First-principles data

Cl at the Σ5 (310)[001] symmetric tilt grain boundary in fcc Ir, sitting substitutionally on Ir positions, solute excess counted as 4.28 solute atoms per nm² / r2SCAN meta-GGA (remark: the solute changed the boundary's structure) / nearest-neighbor Cl-Ir distance (shortest): 2.52 Å / Bader-analysis charge state of the chlorine solute (negative = electrons gained): -0.35 e / extra boundary-normal displacement of the grains compared with the clean boundary (positive = expansion): 0.20 Å
non-crystalline In–Ga–Zn oxide with [In]:[Ga]:[Zn] = 1:1:2, O atom (bonded to 2 In, 1 Ga and 1 Zn; 3.14 Å from the defect) at an O vacancy holding one H (charge +1; as H on metal; the missing O was bonded to 1 In, 1 Ga and 2 Zn; nearest metals Zn at 1.6 Å, In at 2.0 Å, Ga at 2.5 Å, Zn at 3.1 Å and Zn at 3.3 Å) / LAK on r2SCAN geometries (remark: such values missed their lab check; a learned potential made the glass; includes a lasting rearrangement of the glass) / oxygen-17 quadrupolar coupling C_Q: -3.50 MHz
bare rutile TiO2(110), ordered monolayer of the thiol C12H26S (R-SH → RS* + H*, R = dodecyl, H* on a surface anion), 5.23 molecules per nm², 2 per cell / r2SCAN+rVV10 on rev-vdW-DF2 geometries (remark: this kind of calculation missed its lab check; sensitive to the slab's thickness; such changes were mostly too negative; not every molecule is bonded to the surface; protons moved, so the layer isn't quite the equation's product) / work function shift ΔΦ on coating (vacuum-level step, excluding band bending): -0.83 eV
Co(tmeda) adsorbed on Si-terminated CoSi2(111) precovered with 16.1 Si per nm², 1.12 nm² cell, tmeda: tetramethylethylenediamine / rev-vdW-DF2 / d$_{min}$(Co–Si), adsorbate Co to surface Si: 2.12 Å / d$_{min}$(N–Si), adsorbate N to surface Si: 2.13 Å / cobalt–nitrogen bond length in the adsorbate: 2.07 Å / longest C–N bond in the adsorbed species: 1.51 Å / C–C bond length in the adsorbate: 1.53 Å